Calculated properties

[PBEsol on HSE06 geometries] monoclinic hafnium oxide (#14), Nb atom occupying a Hf lattice site next to a C atom occupying an O lattice site, charge -2, spin 1/2, on the O site with 4 Hf at a mean 2.20 Å, about C1 symmetry, nucleus: C with 1 Nb at 1.99 Å and 3 Hf at 2.15 to 2.20 Å, part of the defect, 1.99 Å from the atom with the most spin: ¹³C Fermi contact term a = -9.64 MHz, b(¹³C) (where A∥ = a + 2b) = -2.67 MHz, Voronoi atomic spin population ρ = 0.014 electrons
[r2SCAN on r2SCAN+rVV10 geometries] bare Pt(111), C atom (in C4H10AlO; bonded to 3 H and C; one of 2 alike) of the adsorbed product of the step AlMe2(OiPr) → AlMe(OiPr)* + Me*, coverage 0.94 per nm² (remark: the program warned about the relaxation's electronic state; the product may have lower forms): ground-state q_Bader(C) = -0.01 e, final-state Bader charge of C, including the core-hole charge = -1.09 e, number of electrons gained by the adsorbate on core-hole formation from Bader analysis, which overestimates the charge transfer = 0.40, range of initial-state C 1s core-level shifts among like atoms (max − min) = 0.24 eV
[HISS] near-interface Si dangling bond (back bonds: 2 Si, 1 O) in HfSiO4 on Si(001), 0.6 Å into the Si from interface 2, the lower (001) face of Si against HfSiO4, total charge 0, reaction: Si-Cl + H2O → Si-OH + HCl (remark: one path at one site in one model; the molecule starts bonded to another atom; more than one step, with one saddle converged; not checked against measurements): forward barrier height = 1.60 eV
[PBEsol on r2SCAN geometries] rhodium silicide (#62), iron impurity atoms dissolved, rich limits set by the pure elements or spontaneous vacancies, ignoring other compounds (remark: not checked against measurements): equilibrium interstitial diffusion activation energy Q in the Rh-rich limit, measured from its lowest-energy site = 2.60 eV, equilibrium interstitial diffusion activation energy Q in the Si-rich limit, measured from its lowest-energy site = 4.37 eV
[ωB97X-D3(BJ)] transition state of the gas-phase protolysis WHCp2(OH) + H2O → WCp2(OH)2 + H2, singlet path: breaking W–H bond length = 1.89 Å, Mayer bond order for the W-H bond being cleaved = 0.42, breaking H–O bond length = 1.44 Å, Mayer bond order for the H-O bond being cleaved = 0.24, length of the forming W–O bond = 2.12 Å, Mayer bond index for the forming W-O bond = 0.64
[r²SCAN] amorphous Ga2O3, Ga atom (bonded to 4 O; 3.53 Å from the defect) at an O vacancy with one H 2.3 Å away (charge -1; as H on metal; the missing O was bonded to 3 Ga; the metals nearest to the vacant site are Ga at 1.0 Å, Ga at 1.7 Å, Ga at 3.0 Å, Ga at 3.5 Å and Ga at 3.6 Å) (remark: such values missed their lab check; a learned potential made the glass; metals trap two of the electrons; includes a lasting rearrangement of the glass): NQCC C_Q for Ga-71 = 11.5 MHz, quadrupole asymmetry parameter η = 0.41
[HISS] ceria (CeO2), Sc atom occupying a Ce lattice site, net spin 2 μB at charge +1 and 1 μB at charge 0 (remark: the same atoms are lower as another defect; such values missed their lab check): vertical optical emission energy, conduction band to defect, charge +1 before capture = 1.53 eV, vertical photoionization energy for electron emission from charge state 0 = 4.11 eV, photon energy of vertical emission on hole capture at charge 0, if radiative = 0.16 eV, vertical photoionization energy for hole emission from charge state +1 = 2.74 eV
[RPBE] F diffusion along the Σ3 (110) twist grain boundary in bcc Mo (remark: the same calculation in r2SCAN missed its lab check): energy barrier for interstitial fluorine migration parallel to [1-12] = 0.54 eV, energy barrier for interstitial fluorine migration parallel to [1-1-1] = 0.63 eV
[binary-encounter-Bethe (BEB) theory on G0W0 levels//ωB97X-D3(BJ)] gaseous TaCl4Br, name: bromotetrachlorotantalum (remark: not checked against measurements): total ionisation cross section σ_ion for 12 eV electrons = 0.317 Å², total ionisation cross section σ_ion for 15 eV electrons = 3.14 Å², total ionisation cross section σ_ion for 20 eV electrons = 8.87 Å², total ionisation cross section σ_ion for 30 eV electrons = 16.0 Å², total ionisation cross section σ_ion for 50 eV electrons = 21.2 Å², total ionisation cross section σ_ion for 70 eV electrons = 21.9 Å²
[ωB97X-D3(BJ) (ωB97X-V for some structures)] the gas-phase ligand exchange WHBr4 + BH3 → WH2Br3 + BH2Br: transition-state entropy at 298 K and 1 bar (relative to the separated reactants, doublet path, step 2 of 2) = -158.4 J/(mol K), zero-point contribution to the transition-state enthalpy (relative to the separated reactants, doublet path, step 2 of 2) = 7.4 kJ/mol
[HISS] C_Si near the nitrided SiO2/4H-SiC(11-20) interface, 2.3 Å into the 4H-SiC from interface 1, at a site bonded to 3 C + 1 N, Fermi level at the VBM of 4H-SiC, against graphite and Si (remark: one site in one model; not checked against measurements): formation energy (q = +1) = 4.72 eV, formation energy (q = 0) = 4.73 eV, formation energy (q = -1) = 8.53 eV, formation energy (q = -2) = 12.38 eV
[rev-vdW-DF2//r2SCAN+rVV10] ZnF2(110) surface with one added formula unit of ZnF2, ligand transfer F* + SiHCl(CH3)2 → Cl* + SiHF(CH3)2, which hands Cl to the added Zn atom (originally bonded to 5 F), 1.65 nm² cell (remark: r2SCAN+rVV10 missed its lab check on barriers): E(TS) − E(adsorbed state) = 0.54 eV, transition state energy with respect to the separated reactants = -0.44 eV, backward barrier from the adsorbed product state = 0.97 eV